Calculated properties

Within r2SCAN+U, MgCoSn2V3(PO4)6 in P1, triclinic is found to have a dNN(P–O) of 1.50 Å, a dNN(V–O) of 1.82 Å, a dNN(Co–O) of 1.95 Å, a dNN(Mg–O) of 1.97 Å and a dNN(Sn–O) of 2.20 Å. Within r2SCAN, YPd2Sn in P63/mmc is found to have a real part of the relative permittivity at 633 nm of -5.5 and an ε″(633 nm) of 5.5. C16H8Cl2N2O2S2 in P-1, triclinic was studied in r2SCAN+rVV10, where its me* (DOS) equals 2.5 m_e, its conduction band effective density of states Nc at 300 K equals 1e+20 cm⁻³, its energy separation to the next conduction band equals 1.48 eV, its effective mass (holes) equals 2.6 m_e, its hole DOS mass mdh equals 3.6 m_e and its effective density of states at the valence band edge at 300 K equals 1.7e+20 cm⁻³. Within r2SCAN, barium tungsten nitride (BaWN3) in P21/c, monoclinic is found to have an electron effective mass m* parallel to the reciprocal axis a* of 0.48 m_e, an electron effective mass along the b axis of 1.6 m_e and an electron effective mass along the c axis of 3.0 m_e. Y2Rh4GaGe3 in P-4m2 was studied in r2SCAN, where its shear modulus equals 37.3 GPa, its Young's modulus of elasticity equals 103 GPa, its Poisson's ratio σ equals 0.39, its density ρ equals 8.32 g/cm3, its B equals 151 GPa and its elastic anisotropy index Aᵁ equals 0.22. Within r2SCAN, actinium scandium oxide (AcScO3) in Imma, orthorhombic is found to have a volume of 14 Å³ per atom. europium magnesium antimonide (EuMg2Sb2) in P-3m1, trigonal was studied in r2SCAN+rVV10, where its ΔHf equals -0.9 eV/atom. Within r2SCAN, the La-Pt-Ga-Sn compound La2Pt4GaSn3 in P-4m2, tetragonal is found to have a width of the energy range where the principal components of Re ε differ in sign of 0.00 eV and an average interband contribution to Im(ε) in the 800–2500 nm range of 33.